{"formula": "A15 Mo3Al", "sg": "Pm-3n", "case": "Li substituting for Mo, 1 in 24", "xc": "optB88-vdW", "remark": "doubtful: it includes the strain energy of another functional's geometry", "energy of substitution [eV]": 1.78}
{"formula": "modified-fluorite ruthenium(IV) oxide", "case": "substitutional carbon impurity at the oxygen site (C(O)), 1 in 16", "xc": "SevenNet-0 (machine-learned potential)", "remark": "doubtful", "energy of substitution [eV]": 4.51}
{"formula": "In2Ni3PdZr2", "sg": "P-4m2", "case": "substitutional yttrium impurity at the zirconium site (Y(Zr)), 1 in 8", "xc": "PET-MAD-S 1.6 (machine-learned potential)", "energy of substitution [eV]": -0.01}
{"formula": "Al4Ca2CuGa3", "sg": "C222", "case": "substitutional germanium impurity at the gallium site (Ge(Ga)) (5-fold site), 1 in 9", "xc": "r2SCAN meta-GGA", "energy of substitution [eV]": 0.13}
{"formula": "CaSb", "sg": "P-62m", "case": "Cd substituting for Sb (site 2 of 2), 1 in 18", "xc": "r2SCAN+D3(BJ)", "remark": "doubtful", "energy of substitution [eV]": 1.24}
{"formula": "Y3Cu7Zn2", "sg": "C2/m", "case": "Zr substituting for Y (16-fold site), 1 in 9", "xc": "r2SCAN+SOC", "remark": "doubtful: it includes the strain energy of another functional's geometry", "energy of substitution [eV]": 0.39}
{"formula": "calcium tungstate", "sg": "C2/c", "case": "substitutional cobalt impurity at the tungsten site (Co(W)), 1 in 4", "xc": "r2SCAN meta-GGA", "energy of substitution [eV]": 8.97}
{"formula": "GdO4V2", "sg": "I4_1/amd", "case": "substitutional lanthanum impurity at the gadolinium site (La(Gd)), 1 in 4", "xc": "HSE06 hybrid DFT", "remark": "not the ground state", "energy of substitution [eV]": 0.26}